DFT results

Calculations on pentanenitrile adsorbed on pristine Ru(0001) (1.01 nm² cell) with optB88-vdW//r2SCAN+rVV10 (remark: not checked against measurements) yield a ΔE_ads for the molecularly adsorbed state (negative = stable) of -2.03 eV.
Calculations on RuO4 adsorbed on a full inhibitor layer of CF3COOH (bound by CF3COOH + OH* → C2O2F3* + H2O; 3.4 per nm²), less one molecule per cell, on amorphous SiO2 film surface with an areal OH density of 4.1/nm² (1.45 nm² cell) with r2SCAN+rVV10 (remark: not checked against measurements; one patch of a glass that a learned potential made; the slab has a lower form) yield a ΔE_ads for the molecularly adsorbed state (negative = stable) of -0.53 eV.
With rev-vdW-DF2//r2SCAN+rVV10, we obtain for bis(cyclopentadienyl)dimethylhafnium adsorbed on a full inhibitor layer of acetic acid (bound by AcOH + OH* → C2H3O2* + H2O; 6.7 per nm²), less one molecule per cell, on amorphous HfO2 film surface with an areal OH density of 6.7/nm² (1.19 nm² cell) (remark: not checked against measurements; one patch of a glass that a learned potential made) a ΔE_ads for the molecularly adsorbed state (negative = stable) of -0.63 eV.
Calculations on (cyclopentadienyl)tris(dimethylamido)hafnium adsorbed on a full inhibitor layer of acetic acid (bound by AcOH → C2H3O2* + ½ H2; 7.4 per nm²), less one molecule per cell, on pristine W(110) (1.48 nm² cell) with optB88-vdW//r2SCAN+rVV10 (remark: not checked against measurements) yield a ΔE_ads for the molecularly adsorbed state (negative = stable) of -0.67 eV.
With HSE06-D3(BJ)//r2SCAN+rVV10, we obtain for (cyclopentadienyl)tris(dimethylamido)hafnium adsorbed on a full inhibitor layer of pivalic acid (bound by tBuCOOH + NH2* → C5H9O2* + NH3; 3.4 per nm²), less one molecule per cell, on a-Si3N4 surface bearing 4.3 NH2 groups and 4.3 NH groups per nm² (1.16 nm² cell) (remark: not checked against measurements; one patch of a glass that a learned potential made; the slab has a lower form) a ΔE_ads for the molecularly adsorbed state (negative = stable) of -0.86 eV.
Calculations on ethanol adsorbed on m-ZrO2(-111) hydroxylated with 4.5 bridging OH nm⁻² (1.33 nm² cell) with HSE06-D3(BJ)//r2SCAN+rVV10 (remark: not checked against measurements; includes a rearrangement of the surface) yield a ΔE_ads for the molecularly adsorbed state (negative = stable) of -1.44 eV.
With r2SCAN+rVV10, we obtain for acetylacetone (enol) adsorbed on amorphous Al2O3 film surface with an areal OH density of 7.2/nm² (1.11 nm² cell) (remark: not checked against measurements; one patch of a glass that a learned potential made; the slab has a lower form) a ΔE_ads for the molecularly adsorbed state (negative = stable) of -1.44 eV.
With r2SCAN+rVV10, we obtain for 1,3-diisopropylimidazol-2-ylidene adsorbed on pristine Mo(110) (1.12 nm² cell) a ΔE_ads for the molecularly adsorbed state (negative = stable) of -3.86 eV.
With optB88-vdW//r2SCAN+rVV10, we obtain for MoCl5 adsorbed on a full inhibitor layer of ethanol (bound by EtOH → C2H5O* + ½ H2; 6.7 per nm²), less one molecule per cell, on bare (100) face of TiN (1.78 nm² cell) (remark: not checked against measurements) a ΔE_ads for the molecularly adsorbed state (negative = stable) of -2.42 eV.